Calculated properties

[r²SCAN] H8La4Rh (space group Pm-3m): relative mass loss Δm/m0 for the first H2 release step = 0.10 %